Simulation summary

HfZrC2 (R-3m), at 10 GPa / GGA-PBE / change in volume -3.922 %
Al2 Ba1 O6 Zr1 (R32), under an applied pressure of 4 GPa / GGA-PBE / change in volume -2.415 %
Co1 Ru1 Si2 (P4/mmm), under an applied pressure of 3 GPa / GGA-PBEsol / change in volume -1.149 %
norsethite BaMgC2O6 (R-3c), under an applied pressure of 4 GPa / GGA-PBE / change in volume -5.476 %
ordered K0.5Na1.5Ga3 (I4mm), under an applied pressure of 3 GPa / r²SCAN / change in volume -7.903 %
HfTiO2 (R-3m), at 5 GPa / GGA-PBEsol / change in volume -2.063 %
Ge1 Sb2 Te4 (I-4m2), under an applied pressure of 0.5 GPa / r²SCAN / change in volume -1.092 %
S5 Ta1 V1 (I4mm), under an applied pressure of 2 GPa / GGA-PBEsol / change in volume -3.547 %
ordered LuIn0.5Ga0.5Se3 (P-6m2), under an applied pressure of 3 GPa / GGA-PBEsol / change in volume -4.240 %
HfZr3O8 (R-3m), at 7.5 GPa / GGA-PBE / change in volume -2.904 %
Ba2 Nb1 O6 Ti1 (P4/mmm), under an applied pressure of 10 GPa / GGA-PBEsol / change in volume -4.817 %
ordered Ga0.125Al0.875N (P3m1), under an applied pressure of 3 GPa / GGA-PBE / change in volume -1.510 %
Cd1 Pb1 Se1 Te1 (R3m), under an applied pressure of 2 GPa / GGA-PBE / change in volume -3.770 %
Nb1 O4 Sc1 (P-4m2), under an applied pressure of 9 GPa / GGA-PBEsol / change in volume -4.300 %
CuPt-ordered GaAlAs2 (R3m), at 1.5 GPa / GGA-PBE / change in volume -2.195 %
GeSb2Se4 (I-4m2), at 4 GPa / GGA-PBEsol / change in volume -5.907 %
Mo1 S5 V1 (I4mm), under an applied pressure of 8 GPa / GGA-PBE / change in volume -15.60 %
rhombohedral BiAlO3 (R3c), under an applied pressure of 2.5 GPa / GGA-PBEsol / change in volume -1.736 %
Bi5 Sb3 (R3m), under an applied pressure of 1.5 GPa / r²SCAN / change in volume -4.467 %
Re1 S1 Se1 (P6_3mc), under an applied pressure of 3 GPa / rev-vdW-DF2 / change in volume -5.051 %
ordered Ni2Ge0.5Si0.5 (P-6m2), under an applied pressure of 5 GPa / GGA-PBEsol / change in volume -2.215 %
Au1 In4 Ni7 (P-6m2), under an applied pressure of 8 GPa / GGA-PBEsol / change in volume -4.556 %
Cr3 Mo4 N8 Ti1 (P3m1), under an applied pressure of 6 GPa / r²SCAN / change in volume -1.630 %
Nb4 O1 P2 (P-6m2), under an applied pressure of 8 GPa / GGA-PBEsol / change in volume -3.637 %